Computed values

[r2SCAN+rVV10 with PBEsol's Born charges and ε∞] rock-salt MgO with 1 Ti for Mg and 2 Li for Mg in 16 formula units, lowest arrangement found, stress-free, space group I4/mmm, pseudocubic axes a ≤ b ≤ c, single domain at 0 K and fixed strain (remark: not checked against measurements; r2SCAN+rVV10 misses the rise in permittivity seen in real (Be,Mg)O films): c-axis large-signal dielectric constant κ for a ±1 MV/cm field swing = 12.7, field-induced polarization at 1 MV/cm along the c axis = 1.03 μC cm⁻², W_st (1 MV/cm, E ∥ c) = 0.52 J/cm³
[GGA-PBEsol] perovskite KTaO3 with 1 K replaced by Na in a supercell of 8 formula units, stress-free, space group Pm-3m, pseudocubic axes a ≤ b ≤ c, single domain at 0 K and fixed strain (remark: the same calculation in r2SCAN+rVV10 missed its lab check; the soft mode is very sensitive to the pseudopotentials): c-axis large-signal dielectric constant κ for a ±1 MV/cm field swing = 159, field-induced polarization at 1 MV/cm along the c axis = 13.95 μC cm⁻², W_st (1 MV/cm, E ∥ c) = 5.03 J/cm³